Within DFT-r2SCAN, the InMnNi2(331) surface (space group Fm-3m) is found to have a workfunction of 4.3 eV.